With PBE, we obtain for 2H-silver(0001) (film thickness 9.6 Å) a mean distance to the nearest neighbour of 2.916 Å, a distance between the film's outermost nuclei of 7.120 Å and a shortest distance between two atoms of 2.909 Å.
With PET-OMat-S (machine-learned potential), we obtain for YAgIn(110) (#107) (film thickness 12.4 Å) a surface energy of 0.67 J/m².
Calculations on the point defect V_I^0 in CdCl2-type nickel iodide (24-site supercell) with rev-vdW-DF2 yield a mean outward shift of the defect site's first shell of neighbours of 0.208 Å and a largest shift of a host atom of 0.209 Å.
Calculations on Ga3Al2As5 (#8) with HSE06@PBE yield a calculated band gap of 1.71 eV. In experiments on Al0.40Ga0.60As (alloy, F-43m), the band gap is 1.92 eV (film, 296 K, band-edge photoluminescence peak energy, composition by AES).